Calculated properties

## PtAl2 in Fm-3m, free-standing 1.46 nm diameter [110] nanowire, 41 atoms per repeat, as Al27Pt14, 300 K, current along the wire
PBEsol + non-self-consistent spin-orbit coupling on rescaled r2SCAN geometries results
remark: not checked against measurements
ballistic conductance (Fermi level shifted by -0.2 eV): 9.00 G₀
ballistic conductance (Fermi level shifted by -0.1 eV): 9.57 G₀
ballistic conductance (Fermi level shifted by +0.1 eV): 9.39 G₀
ballistic conductance (Fermi level shifted by +0.2 eV): 10.5 G₀